DFT results

| formula | space group | case | method | net magnetic moment [μB per atom] |
|---|---|---|---|---|
| NiCo<sub>4</sub>Pd<sub>3</sub> | Pm | - | SOGGA | 1.09 |
| Cu<sub>2</sub>Cr<sub>2</sub>SbS<sub>6</sub> | C2/m | moments aligned ↑↑↓ | DFT-PBEsol | 0.13 |
| GaMnPd<sub>2</sub> | Fm-3m | at p = 10 GPa | WC | 1.03 |
| CrNiSb<sub>2</sub> | P6<sub>3</sub>/mmc | with the lattice vectors of NiWSb<sub>2</sub> | DFT-r2SCAN | 0.83 |
| Ti<sub>4</sub>EuBa<sub>3</sub>O<sub>10</sub> | I4/mmm | - | HISS | 0.39 |
| MnCd<sub>3</sub>Te<sub>4</sub> | R3m | (0001)-layered antiferromagnetic order | DFT (LDA) | 0.00 |
| Cr<sub>3</sub>Se<sub>4</sub> | P-1 | +3% (001) biaxial strain | DFT-HSE06 | 0.00 |
| Fe3Ir2PdNi6 | Pmm2 | +2.4% biaxial strain in the (001) plane, other dimensions held | DFT-r2SCAN | 1.28 |
| TiNi | P31m | at p = 4 GPa | OFR2 | 0.18 |
| Al<sub>3</sub>CuCo<sub>3</sub>Ru | P4mm | - | DFT-HSE06 | 0.58 |
| Cu<sub>5</sub>AgNi<sub>2</sub> | C2/m | +2% (010) biaxial strain | DFT-r2SCAN | 0.10 |
| VLaO<sub>3</sub> | Imma | - | DFT-HSE06 | 0.40 |